At the LAK on r2SCAN geometries level, MgZnO2 (Pmc21) with 12.5% of the Mg sites occupied by Mo (2.6×10²¹ cm⁻³) (ordered alloy, periodic array of neutral dopants, at the undoped r2SCAN lattice, site symmetry 1, no spin-orbit coupling) (remark: not checked against measurements; the host is distorted throughout the cell; another form is close in energy, and other methods may prefer it) shows a mean energy of the majority-spin Mo d level in the conduction band relative to the VBM of 4.42 eV, a bottom of the majority-spin molybdenum d band within the conduction band above the valence-band edge of 3.71 eV, a top of the Mo d level in the majority-spin channel of the conduction band above the valence band maximum of 6.07 eV, a majority-spin CB Mo d level occupation of 0.0 % and a Mo character of the majority spin Mo d-derived conduction-band level of 58 %.